Relaxed structures from a DFT study of these cases:
- Fe on Ga's site with added H near the interface of amorphous SiO2 on amorphous InGaZnO4
- Fe on Ga's site near the interface of amorphous SiO2 on amorphous InGaZnO4

They can include metastable forms and reference structures, such as a clean host or a free molecule. Learned potentials proposed many of the starting structures, and made any amorphous part.

A periodic cell (FeGa19In20O150Si35Zn20, charge +3, net moment 4 μB), relaxed in r2SCAN:
245
Lattice="11 0 0 0 11 0 0 0 26.3236" pbc="T T T"
Si 9.299 10.089 0.145
O 7.611 9.962 0.244
O 4.704 10.251 0.173
O 6.721 1.886 0.363
O 9.756 0.55 0.528
O 1.573 7.463 0.52
Zn 8.831 2.156 0.577
O 4.66 3.735 0.558
Zn 0.459 5.792 0.576
Ga 6.264 0.165 0.726
O 2.164 2.495 0.747
O 2.032 10.385 0.812
In 5.411 5.777 0.879
O 9.547 6.008 1.009
O 6.627 7.461 1.158
O 10.005 9.036 1.197
Zn 3.026 3.874 1.95
In 8.609 7.574 1.862
Ga 0.94 8.762 1.851
In 1.851 1 2.182
O 9.079 3.227 2.177
O 1.081 4.734 2.199
O 6.039 10.854 2.509
Zn 4.577 9.441 2.574
O 4.307 5.427 2.662
O 2.747 8.493 2.825
Ga 10.715 3.619 2.864
O 0.024 7.497 3.084
O 6.041 2.894 3.198
O 0.729 10.267 3.151
O 3.482 10.978 3.311
O 0.496 2.051 3.408
Zn 7.877 2.475 3.432
O 3.175 2.598 3.473
Zn 3.683 7.019 3.7
O 8.172 8.613 3.65
Ga 5.555 4.56 3.775
Zn 0.847 5.912 3.85
Zn 7.393 10.348 3.845
O 7.014 5.694 3.895
In 5.001 1.269 3.983
O 5.176 8.258 4.2
Ga 2.248 9.867 4.15
O 8.567 0.859 4.255
O 10.383 4.541 4.512
In 10.647 0.624 4.694
Zn 6.852 7.493 4.802
In 10.009 8.193 4.751
O 2.429 6.183 4.955
Ga 2.532 2.234 5.165
In 8.438 4.981 5.316
O 6.16 10.976 5.276
O 1.753 0.582 5.444
O 4.808 4.665 5.465
O 7.311 3.234 5.645
O 8.523 7.029 5.715
O 2.716 9.032 5.692
O 10.656 9.822 5.749
O 4.242 1.94 5.934
Zn 5.013 9.417 5.903
O 0.194 6.987 6.135
O 1.846 3.591 6.31
Zn 10.83 3.658 6.335
Ga 3.169 4.991 6.267
In 7.876 1.259 6.361
O 10.064 1.87 6.364
Ga 1.942 7.533 6.464
Ga 5.673 3.57 6.731
O 6.23 8.022 6.825
O 9.411 4.862 7.29
In 2.02 10.48 7.28
O 3.234 6.477 7.402
O 8.209 10.48 7.394
Ga 4.51 1.026 7.649
O 6.136 1.927 7.642
Ga 10.164 6.601 7.635
Zn 10.049 9.794 7.582
O 4.26 10.195 7.561
O 6.498 4.974 7.8
O 3.963 3.94 7.881
Zn 5.296 6.665 7.932
Ga 7.539 8.822 7.875
O 1.571 8.559 8.119
O 9.236 8.073 8.249
O 2.73 1.292 8.261
Zn 10.298 1.627 8.37
Ga 2.345 3.082 8.389
O 0.299 10.965 8.457
O 8.452 2.311 8.564
Ga 7.991 4.139 8.618
O 0.516 3.197 8.772
O 0.536 6.058 8.816
In 2.385 7.037 9.418
Ga 6.763 1.668 9.48
O 4.493 7.658 9.473
O 5.019 0.806 9.642
O 6.887 9.228 9.563
In 4.797 9.692 9.735
Zn 4.793 4.155 9.752
Ga 10.919 4.619 9.779
O 9.077 4.981 9.935
Zn 0.8 9.63 9.961
O 6.585 3.46 10.113
O 3.061 3.12 10.237
O 2.72 10.095 10.458
O 3.65 5.623 10.601
In 2.986 1.124 10.686
O 6.573 6.469 10.78
O 10.232 10.455 10.845
In 8.238 9.938 10.933
O 7.472 0.883 11.001
O 1.378 8.024 11.085
Fe 8.073 5.872 11.228
O 0.711 4.93 11.421
Ga 4.844 6.914 11.354
O 9.709 2.567 11.528
Zn 2.591 4.335 11.665
O 9.061 7.13 11.735
Ga 10.549 0.963 11.901
O 4.803 8.762 11.916
O 1.323 1.513 12.067
In 7.641 2.707 12.086
O 3.827 0.42 12.485
O 7.869 4.821 12.471
In 0.331 6.878 12.476
In 2.776 9.245 12.614
Zn 10.715 3.78 12.68
O 7.62 9.456 12.849
O 5.645 2.554 12.874
O 4.645 6.321 13.117
Si 4.903 1.174 13.42
O 9.909 0.041 13.451
O 2.173 7.164 13.528
Ga 5.76 9.155 13.536
O 2.946 4.465 13.56
Zn 8.521 7.899 13.628
O 10.391 5.445 13.685
O 10.427 8.4 13.658
O 5.993 0.065 13.848
Si 3.28 6.065 13.935
O 1.357 10.261 13.863
Zn 7.935 0.153 13.976
O 8.264 2.077 14.089
In 1.819 1.459 14.168
O 10.934 2.58 14.165
Si 10.803 9.878 14.192
O 6.619 7.728 14.394
In 4.872 3.805 14.518
O 4.063 9.228 14.502
O 3.973 1.868 14.584
Si 9.548 2.504 15.025
O 6.379 5.012 15.033
Si 9.791 5.422 15.189
O 8.561 6.504 15.231
Si 6.889 6.47 15.407
O 3.586 5.887 15.546
O 9.21 3.981 15.582
O 10.315 9.962 15.742
O 1.687 1.759 16.146
Si 4.053 9.591 16.108
O 10.97 5.828 16.184
O 9.755 1.498 16.261
O 5.376 10.47 16.363
O 7.878 10.796 16.428
O 2.759 10.411 16.596
Si 9.493 10.975 16.709
O 4.364 3.764 16.785
O 6.548 6.938 16.912
Si 3.545 5.201 17.035
O 4.247 8.284 17.017
Si 6.49 0.192 17.238
O 6.186 1.801 17.207
Si 2.353 0.853 17.272
O 2.045 4.932 17.529
Si 0.532 5.536 17.659
Si 4.88 2.558 17.835
Si 5.294 7.369 17.842
O 3.684 1.504 17.961
O 4.405 6.027 18.115
O 9.872 10.706 18.236
O 0.572 6.991 18.346
O 1.313 0.646 18.485
O 10.586 4.519 18.48
O 6.521 10.657 18.759
Si 10.859 0.62 19.168
O 5.297 3.244 19.228
O 5.898 8.106 19.154
O 10.088 2.039 19.256
O 2.615 8.061 19.624
Si 10.354 3.544 19.755
Si 1.165 7.36 19.79
Si 5.928 9.599 19.845
O 4.381 9.915 20.212
O 3.133 4.019 20.419
O 0.057 0 20.633
Si 4.722 3.896 20.596
O 1.334 5.994 20.62
O 0.194 8.38 20.573
O 0.681 3.464 20.66
O 9.141 4.097 20.699
O 5.279 5.399 20.836
Si 3.355 8.84 20.841
Si 1.778 4.531 21.108
O 6.735 9.71 21.232
Si 0.615 9.707 21.415
O 4.094 7.698 21.748
O 2.222 9.66 21.655
O 5.059 2.984 21.883
Si 5.024 6.413 22.073
Si 8.861 3.953 22.286
O 6.489 6.941 22.463
O 7.591 3.009 22.552
O 1.923 4.626 22.707
Si 6.802 10.345 22.744
O 6.115 0.81 22.806
Si 6.141 2.408 22.935
O 8.925 8.014 22.872
O 10.929 9.71 22.861
O 10.204 3.417 23.006
O 8.393 10.58 23.029
O 8.562 5.387 23.052
Si 7.874 6.863 23.242
O 4.363 5.538 23.3
Si 9.464 9.448 23.437
Si 2.928 5.021 23.89
O 6.14 9.398 23.86
O 5.746 2.86 24.457
Si 10.598 3.412 24.578
O 2.362 6.311 24.715
O 0.754 2.317 24.841
O 2.989 3.672 24.811
O 7.601 6.915 24.856
O 9.641 9.436 25.036
O 2.836 9.061 25.075
O 3.005 0.892 25.175
O 10.921 4.901 25.194
O 9.155 3.143 25.318
Si 2.262 2.347 25.443
In 8.727 5.246 25.617
In 6.207 8.434 25.625
Si 2.761 7.542 25.689
Si 3.124 10.434 25.919
Si 5.942 3.197 26.027
O 4.321 7.258 26.156
O 6.88 4.53 26.256

A periodic cell (FeGa19In20O150Si35Zn20, charge +2, net moment 3 μB), relaxed in r2SCAN:
245
Lattice="11 0 0 0 11 0 0 0 26.3236" pbc="T T T"
O 6.893 4.557 0.006
Si 9.335 10.102 0.115
O 4.735 10.29 0.116
O 7.641 9.989 0.197
O 6.742 1.909 0.431
O 9.796 0.56 0.498
O 1.566 7.479 0.514
Zn 8.868 2.161 0.56
O 4.659 3.759 0.59
Zn 0.459 5.799 0.57
Ga 6.287 0.17 0.724
O 2.146 2.519 0.73
O 2.071 10.415 0.81
In 5.417 5.818 0.912
O 9.554 6.032 0.998
O 6.647 7.496 1.157
O 10.02 9.043 1.172
Zn 3.025 3.893 1.944
In 8.638 7.59 1.885
Ga 0.925 8.753 1.863
In 1.865 1.014 2.173
O 9.111 3.237 2.158
O 1.088 4.759 2.206
O 6.048 10.837 2.499
Zn 4.592 9.425 2.63
O 4.317 5.444 2.679
O 2.706 8.485 2.826
Ga 10.728 3.636 2.874
O 10.984 7.503 3.086
O 0.715 10.279 3.142
O 6.047 2.889 3.208
O 3.486 10.969 3.316
O 0.523 2.073 3.42
Zn 7.885 2.467 3.366
O 3.185 2.584 3.434
Zn 3.68 7.031 3.723
O 8.181 8.582 3.674
Ga 5.566 4.558 3.781
Zn 7.401 10.32 3.837
O 7.027 5.677 3.908
Zn 0.835 5.94 3.87
In 5.013 1.256 3.978
Ga 2.237 9.861 4.136
O 8.556 0.863 4.222
O 5.139 8.287 4.22
O 10.378 4.547 4.526
In 10.63 0.625 4.664
Zn 6.847 7.463 4.819
In 9.988 8.199 4.777
O 2.429 6.179 4.956
Ga 2.508 2.229 5.115
In 8.423 4.97 5.331
O 6.179 10.972 5.277
O 1.728 0.58 5.412
O 4.78 4.64 5.455
O 7.284 3.228 5.684
O 2.649 9.046 5.703
O 10.568 9.858 5.785
O 4.213 1.913 5.903
O 8.626 6.977 5.86
Zn 5.04 9.396 5.904
O 0.227 7.033 6.128
In 7.864 1.246 6.333
O 10.053 1.858 6.341
O 1.832 3.571 6.273
Zn 10.819 3.646 6.34
Ga 3.141 4.974 6.254
Ga 1.946 7.54 6.497
Ga 5.636 3.55 6.724
O 6.205 8.002 6.862
In 1.951 10.49 7.24
O 9.391 4.814 7.344
O 3.201 6.448 7.417
Ga 10 6.658 7.484
O 8.12 10.523 7.503
Ga 4.469 0.984 7.606
O 6.08 1.883 7.63
Zn 9.979 9.849 7.63
O 4.256 10.155 7.557
O 6.447 4.967 7.789
O 3.931 3.909 7.864
Zn 5.267 6.649 7.949
Ga 7.494 8.812 7.897
O 2.717 1.242 8.232
O 1.637 8.604 8.194
O 9.201 8.126 8.31
Zn 10.286 1.64 8.353
Ga 2.33 3.021 8.378
O 8.434 2.288 8.508
O 0.284 10.977 8.483
Ga 7.933 4.105 8.586
O 0.503 3.23 8.723
O 0.42 6.145 8.744
Ga 6.754 1.573 9.402
In 2.321 6.97 9.412
O 4.439 7.58 9.527
Ga 10.82 4.684 9.642
O 6.827 9.111 9.61
O 5.006 0.733 9.695
Zn 4.779 4.08 9.732
In 4.747 9.614 9.681
O 6.592 3.398 10.012
O 8.971 4.934 9.984
Zn 0.882 9.617 9.97
O 3.078 3.046 10.194
O 3.549 5.54 10.598
O 2.821 10.085 10.697
In 3.092 1.108 10.847
O 6.459 6.304 10.813
O 7.573 0.784 10.855
In 8.269 9.829 10.876
O 10.268 10.342 10.857
O 1.397 7.981 11.109
O 0.589 4.951 11.311
Fe 7.96 5.751 11.293
O 9.75 2.524 11.443
Ga 4.741 6.742 11.412
Zn 2.422 4.231 11.547
Ga 10.568 0.897 11.841
O 8.957 7.007 11.759
O 1.268 1.59 11.946
In 7.738 2.614 11.884
O 4.738 8.504 12.062
O 5.748 2.578 12.508
In 0.318 6.822 12.454
Zn 10.688 3.785 12.61
O 7.618 4.718 12.582
In 2.716 9.019 12.718
O 7.605 9.417 12.813
O 3.624 1.02 12.928
O 4.575 5.684 13.127
O 9.883 0.041 13.407
O 2.241 6.884 13.444
Si 5.074 1.449 13.535
O 2.45 4.16 13.475
Ga 5.765 9.152 13.535
O 5.969 0.094 13.621
Zn 8.528 7.885 13.603
O 10.415 8.38 13.592
O 10.297 5.447 13.655
O 1.344 10.2 13.746
Zn 7.914 0.155 13.897
Si 3.118 5.603 13.942
In 1.931 1.913 13.983
O 8.216 2.109 14.029
O 10.884 2.623 14.121
In 5.752 4.103 14.081
Si 10.812 9.873 14.116
O 6.646 7.707 14.404
O 4.083 9.218 14.502
O 4.896 2.363 14.834
Si 9.503 2.527 14.977
Si 9.812 5.429 15.204
O 8.689 6.628 15.366
O 9.148 4.004 15.546
O 6.46 5.217 15.536
O 3.47 5.596 15.514
Si 7.035 6.684 15.623
O 10.328 9.955 15.673
O 2.084 1.967 15.956
O 0.081 5.698 16.138
Si 4.069 9.666 16.087
O 9.759 1.502 16.189
O 5.395 10.574 16.252
O 7.894 10.772 16.387
O 2.752 10.482 16.505
Si 9.509 10.97 16.64
O 6.68 7.333 17.045
Si 2.466 0.968 17.141
O 4.427 3.722 17.069
Si 3.602 5.09 17.066
O 4.266 8.418 17.074
Si 6.518 0.17 17.228
O 6.315 1.767 17.382
O 2.101 4.925 17.65
Si 0.589 5.505 17.658
Si 5.292 7.47 17.89
O 3.784 1.397 17.999
Si 4.968 2.498 17.959
O 4.473 6.089 17.995
O 1.254 0.89 18.201
O 9.908 10.732 18.168
O 0.574 6.992 18.293
O 10.585 4.533 18.474
O 6.506 10.5 18.696
Si 10.905 0.69 19.043
O 10.069 2.058 19.257
O 5.78 8.062 19.319
O 5.361 3.061 19.428
O 2.611 8.092 19.599
Si 1.164 7.373 19.738
Si 10.341 3.563 19.752
Si 5.894 9.593 19.891
O 4.359 9.952 20.283
O 3.134 4.002 20.418
O 0.255 0.022 20.457
O 0.178 8.39 20.515
O 1.347 6.011 20.576
O 0.666 3.495 20.663
Si 4.713 3.843 20.674
O 9.119 4.109 20.687
O 5.278 5.356 20.861
Si 3.346 8.829 20.851
Si 1.784 4.553 21.089
O 6.735 9.778 21.247
Si 0.62 9.726 21.335
O 4.071 7.668 21.737
O 2.2 9.602 21.689
O 4.961 3.016 22.039
Si 5.029 6.406 22.067
Si 8.832 3.972 22.275
O 6.492 6.964 22.427
O 7.544 3.047 22.541
O 1.939 4.679 22.688
O 10.852 9.822 22.732
Si 6.766 10.375 22.775
O 6.083 0.838 22.866
O 8.913 8.051 22.864
Si 6.116 2.435 23.002
O 10.175 3.43 22.992
O 8.559 5.416 23.028
O 8.347 10.617 23.089
Si 7.867 6.889 23.226
O 4.385 5.564 23.327
Si 9.45 9.491 23.414
O 6.097 9.386 23.847
Si 2.938 5.048 23.888
O 5.785 2.879 24.533
Si 10.582 3.439 24.562
O 2.369 6.335 24.716
O 0.746 2.347 24.816
O 2.987 3.695 24.802
O 7.586 6.926 24.839
O 9.708 9.461 25.003
O 2.841 9.082 25.075
O 2.997 0.919 25.153
O 10.914 4.925 25.176
O 9.138 3.17 25.301
Si 2.251 2.37 25.429
In 8.719 5.27 25.623
In 6.203 8.457 25.63
Si 2.761 7.565 25.695
Si 3.144 10.464 25.905
Si 5.961 3.22 26.1
O 4.318 7.283 26.178

A periodic cell (FeGa19In20O150Si35Zn20, net moment 3 μB), relaxed in r2SCAN:
245
Lattice="11 0 0 0 11 0 0 0 26.3236" pbc="T T T"
Si 9.327 10.089 0.107
O 4.76 10.299 0.07
O 7.634 9.977 0.173
O 9.77 0.561 0.445
O 6.732 1.901 0.403
O 1.558 7.484 0.515
Zn 8.845 2.158 0.626
O 4.653 3.761 0.576
Zn 0.464 5.789 0.59
Ga 6.293 0.167 0.729
O 2.176 2.515 0.731
O 2.106 10.439 0.809
In 5.419 5.806 0.934
O 9.557 6.03 0.994
O 6.661 7.476 1.156
O 10.013 9.045 1.173
In 8.653 7.577 1.91
Ga 0.931 8.729 1.902
Zn 3.011 3.89 1.982
In 1.909 1.016 2.197
O 9.05 3.24 2.2
O 1.078 4.745 2.199
O 6.075 10.799 2.491
O 4.315 5.415 2.682
Zn 4.636 9.391 2.684
O 2.72 8.466 2.825
Ga 10.7 3.626 2.865
O 10.97 7.485 3.086
O 0.747 10.256 3.141
O 6.018 2.855 3.161
O 0.463 2.028 3.324
O 3.528 10.942 3.313
O 3.158 2.546 3.447
Zn 7.875 2.5 3.508
Zn 3.679 7.006 3.739
O 8.184 8.563 3.677
Ga 5.572 4.52 3.785
O 7.03 5.643 3.908
Zn 0.814 5.92 3.915
Zn 7.423 10.303 3.862
In 5.046 1.223 4.008
Ga 2.267 9.855 4.144
O 8.576 0.832 4.25
O 5.152 8.234 4.229
O 10.372 4.548 4.493
In 10.664 0.616 4.656
In 9.985 8.189 4.799
O 2.439 6.153 4.945
Zn 6.853 7.426 4.851
Ga 2.573 2.223 5.178
O 6.175 10.904 5.271
O 1.776 0.568 5.397
O 4.787 4.584 5.449
In 8.409 4.953 5.379
O 7.313 3.149 5.571
O 2.688 9.027 5.695
O 10.576 9.856 5.777
O 4.272 1.901 5.932
O 8.617 6.972 5.851
Zn 5.045 9.35 5.94
O 0.241 7.014 6.103
O 1.871 3.584 6.246
O 10.147 1.864 6.308
Zn 10.885 3.666 6.312
Ga 3.172 4.971 6.279
In 7.956 1.232 6.375
Ga 1.957 7.533 6.501
Ga 5.649 3.492 6.732
O 6.21 7.953 6.881
O 9.473 4.774 7.26
In 2.025 10.496 7.255
O 3.206 6.446 7.405
Ga 10.042 6.614 7.499
O 8.14 10.479 7.51
O 6.157 1.825 7.609
Zn 10.026 9.838 7.648
O 4.259 10.139 7.573
Ga 4.534 0.957 7.688
O 6.566 4.912 7.657
O 4.004 3.938 7.907
Ga 7.522 8.763 7.896
Zn 5.329 6.578 8.036
O 2.777 1.276 8.245
O 1.621 8.603 8.156
Zn 10.412 1.678 8.335
O 9.245 8.108 8.276
O 8.526 2.217 8.425
Ga 2.444 3.054 8.516
O 0.343 10.984 8.453
Ga 7.971 4.046 8.605
O 0.427 6.114 8.731
O 0.606 3.244 8.787
Ga 6.884 1.437 9.389
In 2.278 6.988 9.409
O 4.405 7.583 9.493
O 6.871 9.008 9.621
O 5.09 0.672 9.682
Ga 10.765 4.676 9.663
In 4.793 9.572 9.746
O 6.686 3.246 9.916
Zn 4.935 4.164 9.902
O 8.949 4.944 9.885
Zn 0.948 9.679 9.988
O 3.233 3.066 10.287
O 3.342 5.625 10.63
O 6.119 5.784 10.605
O 2.871 10.117 10.723
O 10.321 10.356 10.828
O 7.701 0.695 10.87
In 3.188 1.126 10.95
In 8.379 9.652 10.88
O 1.37 8.041 11.095
O 0.519 4.978 11.327
Fe 7.82 5.893 11.281
O 9.769 2.547 11.408
Ga 4.705 6.701 11.355
Zn 2.336 4.248 11.545
O 9.004 7.224 11.69
Ga 10.579 0.926 11.799
In 7.739 2.701 11.792
O 1.29 1.609 11.92
O 4.747 8.481 12.038
O 5.718 2.523 12.36
In 0.146 6.902 12.353
Zn 10.556 3.86 12.621
O 7.598 4.682 12.632
In 2.683 8.945 12.728
O 7.574 9.447 12.791
O 3.61 1.102 13.038
O 4.518 5.708 13.117
O 9.915 0.068 13.372
O 2.158 6.879 13.413
Si 5.111 1.529 13.531
O 2.404 4.167 13.481
Zn 8.515 7.881 13.545
Ga 5.755 9.186 13.514
O 5.936 0.123 13.63
Zn 7.908 0.216 13.629
O 10.25 5.504 13.669
O 10.405 8.408 13.682
O 1.359 10.199 13.746
In 5.912 4.22 13.918
Si 3.064 5.62 13.922
In 1.888 2.008 13.965
O 8.202 2.11 13.982
O 10.842 2.669 14.126
Si 10.821 9.907 14.123
O 6.644 7.76 14.402
O 4.072 9.22 14.498
O 5.083 2.511 14.789
Si 9.447 2.545 14.957
Si 9.751 5.451 15.202
O 8.645 6.646 15.418
O 9.074 4.022 15.526
O 6.337 5.305 15.547
O 3.37 5.647 15.512
Si 6.992 6.733 15.627
O 10.348 10.046 15.683
O 2.108 2.022 15.944
Si 4.045 9.694 16.068
O 9.688 1.552 16.206
O 0.024 5.676 16.156
O 5.369 10.598 16.266
O 2.73 10.52 16.49
O 7.882 10.751 16.491
Si 9.483 0.01 16.645
Si 3.569 5.117 17.033
O 6.638 7.41 17.049
Si 2.463 1.011 17.116
O 4.387 3.747 17.067
O 4.205 8.461 17.088
Si 6.495 0.186 17.243
O 6.306 1.788 17.388
O 2.077 4.936 17.666
Si 0.563 5.503 17.654
Si 4.955 2.527 17.931
Si 5.243 7.505 17.875
O 3.78 1.417 17.992
O 4.434 6.118 17.978
O 1.257 0.957 18.193
O 9.928 10.76 18.17
O 0.548 6.994 18.297
O 10.572 4.542 18.508
O 6.429 10.544 18.731
Si 10.921 0.71 19.034
O 10.066 2.061 19.299
O 5.712 8.083 19.325
O 5.348 3.083 19.412
O 2.586 8.102 19.616
Si 1.139 7.379 19.735
Si 10.335 3.569 19.775
Si 5.843 9.608 19.903
O 4.319 9.965 20.344
O 0.301 0.029 20.441
O 3.121 4.014 20.431
O 0.149 8.396 20.511
O 1.328 6.027 20.59
O 0.654 3.509 20.697
Si 4.702 3.847 20.662
O 9.109 4.108 20.714
O 5.271 5.356 20.863
Si 3.319 8.818 20.878
Si 1.775 4.571 21.099
Si 0.602 9.728 21.331
O 6.708 9.77 21.253
O 2.167 9.565 21.732
O 4.051 7.652 21.753
O 4.959 3.008 22.021
Si 5.023 6.4 22.073
Si 8.822 3.957 22.298
O 6.489 6.954 22.423
O 7.537 3.024 22.552
O 1.935 4.705 22.696
O 10.807 9.847 22.71
Si 6.731 10.356 22.782
O 6.055 0.825 22.874
O 8.906 8.037 22.855
Si 6.098 2.424 23
O 10.158 3.411 23.022
O 8.543 5.402 23.047
O 8.31 10.599 23.109
Si 7.858 6.88 23.234
O 4.389 5.556 23.334
Si 9.426 9.482 23.415
O 6.066 9.356 23.841
Si 2.937 5.056 23.898
O 5.763 2.881 24.522
Si 10.58 3.43 24.592
O 2.377 6.345 24.722
O 0.752 2.345 24.829
O 2.984 3.696 24.794
O 7.581 6.929 24.842
O 9.707 9.433 24.997
O 3.008 0.924 25.131
O 2.845 9.085 25.079
O 10.919 4.924 25.178
O 9.148 3.165 25.349
Si 2.262 2.369 25.436
In 8.715 5.266 25.634
In 6.191 8.457 25.648
Si 2.762 7.573 25.71
Si 3.161 10.475 25.9
Si 5.951 3.216 26.092
O 4.315 7.281 26.196
O 6.884 4.554 26.307

A periodic cell (FeGa19In20O150Si35Zn20, charge +1, net moment 4 μB), relaxed in r2SCAN:
245
Lattice="11 0 0 0 11 0 0 0 26.3236" pbc="T T T"
Si 9.328 10.1 0.117
O 4.745 10.292 0.088
O 7.634 9.983 0.188
O 6.731 1.905 0.418
O 9.776 0.564 0.49
O 1.555 7.48 0.513
Zn 8.845 2.163 0.61
O 4.652 3.76 0.583
Zn 0.455 5.792 0.583
Ga 6.285 0.168 0.726
O 2.158 2.516 0.731
O 2.086 10.427 0.809
In 5.411 5.812 0.918
O 9.549 6.027 0.997
O 6.646 7.486 1.156
O 10.012 9.041 1.172
In 8.637 7.583 1.893
Ga 0.919 8.738 1.882
Zn 3.009 3.891 1.962
In 1.875 1.013 2.184
O 9.062 3.241 2.196
O 1.071 4.748 2.206
O 6.05 10.814 2.494
O 4.303 5.431 2.674
Zn 4.603 9.403 2.655
O 2.703 8.473 2.825
Ga 10.701 3.629 2.874
O 10.969 7.49 3.085
O 0.721 10.264 3.139
O 6.016 2.87 3.175
O 3.497 10.951 3.313
O 0.48 2.047 3.373
O 3.157 2.561 3.437
Zn 7.865 2.49 3.465
Zn 3.668 7.016 3.731
O 8.175 8.572 3.671
Ga 5.554 4.538 3.773
Zn 7.401 10.309 3.848
O 7.014 5.657 3.906
Zn 0.812 5.926 3.894
In 5.018 1.236 3.985
Ga 2.241 9.856 4.139
O 8.556 0.841 4.239
O 5.135 8.258 4.224
O 10.366 4.545 4.516
In 10.635 0.617 4.66
Zn 6.841 7.444 4.83
In 9.978 8.192 4.784
O 2.422 6.164 4.952
Ga 2.527 2.223 5.144
In 8.404 4.961 5.35
O 6.166 10.939 5.274
O 1.742 0.57 5.399
O 4.763 4.605 5.44
O 7.287 3.178 5.607
O 2.657 9.033 5.698
O 10.575 9.851 5.781
O 4.232 1.907 5.91
O 8.61 6.976 5.851
Zn 5.033 9.372 5.918
O 0.224 7.021 6.115
O 10.086 1.851 6.329
O 1.836 3.57 6.262
Zn 10.834 3.649 6.336
Ga 3.141 4.966 6.265
In 7.897 1.232 6.356
Ga 1.942 7.532 6.5
Ga 5.626 3.509 6.706
O 6.197 7.978 6.87
In 1.968 10.485 7.243
O 9.41 4.792 7.296
O 3.195 6.441 7.411
Ga 10.011 6.63 7.489
O 8.126 10.492 7.502
Ga 4.481 0.968 7.636
O 6.1 1.851 7.61
Zn 9.996 9.83 7.635
O 4.247 10.142 7.563
O 6.485 4.936 7.694
O 3.946 3.913 7.879
Ga 7.499 8.782 7.896
Zn 5.286 6.609 7.978
O 2.726 1.25 8.218
O 1.623 8.595 8.178
Zn 10.324 1.648 8.348
O 9.211 8.107 8.296
Ga 2.357 3.026 8.436
O 8.454 2.258 8.459
O 0.297 10.97 8.472
Ga 7.925 4.083 8.583
O 0.524 3.233 8.746
O 0.409 6.12 8.736
Ga 6.783 1.529 9.389
In 2.292 6.963 9.412
O 4.417 7.577 9.505
O 6.842 9.072 9.614
O 5.028 0.705 9.683
Ga 10.768 4.677 9.657
In 4.757 9.591 9.704
Zn 4.817 4.128 9.782
O 8.924 4.94 9.922
O 6.604 3.34 9.953
Zn 0.907 9.641 9.984
O 3.127 3.038 10.225
O 3.467 5.557 10.589
O 6.299 6 10.634
O 2.844 10.096 10.717
O 7.62 0.779 10.85
In 3.14 1.112 10.91
In 8.306 9.808 10.852
O 10.291 10.363 10.851
O 1.385 8.004 11.098
O 0.554 4.961 11.31
Fe 7.902 5.818 11.293
O 9.767 2.543 11.429
Ga 4.746 6.711 11.364
Zn 2.375 4.233 11.536
Ga 10.581 0.92 11.839
In 7.745 2.682 11.827
O 9.053 7.046 11.803
O 1.285 1.603 11.945
O 4.757 8.482 12.042
O 5.745 2.561 12.428
In 0.232 6.86 12.413
Zn 10.646 3.819 12.628
O 7.621 4.722 12.641
In 2.709 8.97 12.725
O 7.61 9.436 12.779
O 3.633 1.074 12.989
O 4.561 5.691 13.106
O 9.913 0.056 13.406
O 2.215 6.874 13.412
Si 5.113 1.497 13.535
O 2.44 4.157 13.467
Ga 5.774 9.17 13.512
O 5.969 0.11 13.616
Zn 8.553 7.898 13.57
O 10.323 5.454 13.687
O 10.444 8.402 13.669
O 1.374 10.215 13.747
Zn 7.928 0.186 13.767
Si 3.107 5.604 13.921
In 1.923 1.961 13.982
O 8.219 2.117 13.998
In 5.87 4.17 13.98
O 10.872 2.635 14.132
Si 10.843 9.9 14.139
O 6.67 7.752 14.398
O 4.092 9.222 14.492
O 5.032 2.446 14.816
Si 9.481 2.539 14.972
Si 9.797 5.438 15.213
O 8.682 6.637 15.383
O 9.117 4.015 15.542
O 6.397 5.281 15.537
O 3.428 5.616 15.503
Si 7.03 6.722 15.619
O 10.37 10.02 15.697
O 2.118 2.002 15.956
Si 4.071 9.685 16.07
O 9.721 1.536 16.208
O 0.057 5.693 16.167
O 5.394 10.593 16.252
O 7.9 10.758 16.441
O 2.755 10.505 16.492
Si 9.507 10.997 16.653
Si 3.598 5.104 17.042
O 6.676 7.385 17.042
Si 2.478 0.991 17.132
O 4.414 3.733 17.071
O 4.249 8.444 17.074
Si 6.518 0.179 17.234
O 6.323 1.778 17.39
O 2.104 4.941 17.661
Si 0.59 5.51 17.67
Si 4.972 2.513 17.947
Si 5.282 7.492 17.875
O 3.795 1.404 18.002
O 4.471 6.106 17.973
O 1.264 0.922 18.195
O 9.922 10.753 18.182
O 0.572 7 18.307
O 10.595 4.542 18.506
O 6.473 10.52 18.711
Si 10.925 0.704 19.045
O 10.08 2.063 19.286
O 5.753 8.072 19.319
O 5.364 3.075 19.422
O 2.61 8.099 19.618
Si 1.161 7.381 19.748
Si 10.347 3.569 19.775
Si 5.878 9.599 19.895
O 4.351 9.959 20.32
O 3.132 4.01 20.418
O 0.295 0.031 20.454
O 0.175 8.398 20.524
O 1.344 6.022 20.591
O 0.665 3.503 20.696
Si 4.711 3.847 20.668
O 9.119 4.111 20.708
O 5.277 5.357 20.868
Si 3.344 8.826 20.874
Si 1.788 4.563 21.097
O 6.734 9.77 21.248
Si 0.624 9.733 21.342
O 2.196 9.588 21.721
O 4.07 7.663 21.756
O 4.956 3.012 22.03
Si 5.034 6.404 22.077
Si 8.828 3.967 22.293
O 6.5 6.959 22.426
O 7.536 3.046 22.551
O 1.951 4.69 22.693
O 10.838 9.842 22.728
Si 6.755 10.367 22.774
O 6.073 0.832 22.86
O 8.918 8.049 22.867
Si 6.104 2.429 22.999
O 10.163 3.415 23.015
O 8.559 5.413 23.047
O 8.334 10.613 23.097
Si 7.87 6.89 23.235
O 4.397 5.562 23.341
Si 9.445 9.494 23.418
O 6.088 9.374 23.842
Si 2.945 5.052 23.897
O 5.767 2.872 24.528
Si 10.579 3.43 24.585
O 2.373 6.339 24.719
O 0.749 2.343 24.824
O 2.987 3.695 24.802
O 7.587 6.933 24.845
O 9.711 9.462 25.003
O 3.002 0.921 25.142
O 2.837 9.083 25.076
O 10.915 4.921 25.181
O 9.144 3.163 25.337
Si 2.257 2.369 25.433
In 8.714 5.265 25.627
In 6.193 8.46 25.637
Si 2.756 7.57 25.702
Si 3.149 10.469 25.901
Si 5.95 3.216 26.094
O 4.311 7.285 26.187
O 6.882 4.556 26.31
